First-principles data

| Crystal | Case | Theory | Remark | Result |
|---|---|---|---|---|
| zinc-blende BN | C incorporated on the N sublattice, q = -1, defect density 1×10²⁰ cm⁻³, RTA at 300 K, without phonon-carrier scattering | PBEsol (partly with r2SCAN force constants) + T-matrix and Boltzmann transport | the same calculation in r2SCAN missed its lab check on dopants that give free carriers; the defect's scattering is probably a little low | upper cutoff frequency for 50% of the cumulative phonon thermal conductivity 10 THz; phonon mean free path at 50% cumulative thermal conductivity 310 nm |
| vacancy-compensated Yb-doped HfO2 (monoclinic, P21/c) with 18.8% Yb on cation sites and 4.69% vacancies on O sites | zero pressure, one Hf26Yb6O61 SQS | DFT-HSE06 | - | ⟨ε^S⟩, static relative permittivity 16.1; smallest principal component of the clamped static dielectric tensor 14.4; intermediate principal static κ at fixed strain 16.5; greatest principal value of the static relative permittivity tensor at zero strain change 17.4 |
| amorphous 2:1:1 indium-gallium-zinc oxide | 18 O atoms (those within 4 Å of the defect) at an O vacancy holding one H (charge -1; as H on metal; the missing O was bonded to 1 Ga and 2 Zn; nearest metals Zn at 1.6 Å, Ga at 1.6 Å, Zn at 2.2 Å, Zn at 2.6 Å and In at 3.3 Å) | DFT-r2SCAN | not checked against measurements; a learned potential made the glass; the structure isn't a minimum in HSE06; it may ionize in a larger cell; metals trap two of the electrons, and in HSE06 such forms are almost never as stable as charge +1; without the cell's charged background, about 0.2 eV higher per unit of positive charge | average O 1s XPS binding-energy shift (initial-state approximation, referenced to the same atoms without the defect) -0.11 eV |
| HfCl4 + H2O2 → Hf(OOH)Cl3 + HCl (gas-phase protonolysis) | - | ωB97X-D3(BJ) | - | R_Hf–Cl (reacting bond in reactant 1) 2.31 Å; Mayer bond order of the reacting Hf-Cl bond in the first reactant 1.17; Hirshfeld charge q_Hf in reactant 1 0.66 e; R_H–O (reacting bond in reactant 2) 0.97 Å; second-reactant Mayer bond order for the H–O bond that undergoes reaction 0.98 |